a regular C-C bond site near the 4H-SiC/SiO2 interface (polar (0001)/(000-1) faces, model 4) (1.1 Å into the 4H-SiC from interface 1, the Si face, (0001), of 4H-SiC against SiO2, total charge 0, reaction: C-C + H2O → C-OH + H-C) was studied in RPBE (remark: one path at one site in one model; not checked against measurements), where its forward activation energy equals 3.46 eV, its reverse activation energy equals 1.63 eV and its ΔE_rxn equals 1.83 eV.
an oxygen vacancy close to the Si(001)–SiO2 interface in structural model 2 (1.4 Å into the Si from interface 1, total charge 0, reaction: Si-Si + HF → Si-F + H-Si) was studied in r2SCAN (remark: one path at one site in one model; may include a change elsewhere in the stack; not checked against measurements), where its forward activation energy equals 1.49 eV, its reverse activation energy equals 1.92 eV and its ΔE_rxn equals -0.43 eV.
Within HISS, an N dangling bond (backed by two Si) near the interface of nitrided SiO2 on Si0.75Ge0.25(110) strained to Si (0.3 Å into the amorphous SiO2 from interface 2, total charge 0, reaction: N• + H2 → N-H + H) (remark: one path at one site in one model; the released atom ends up bonded, not free; the reactants have a lower arrangement; not checked against measurements) is found to have a forward activation energy of 0.53 eV and a ΔE_rxn of -1.11 eV.